First-principles data

Crystal; Space group; Theory; Cell volume per atom [Å³ per atom]
BaPd2GeSe4; I-42m; r2SCAN+rVV10; 24.2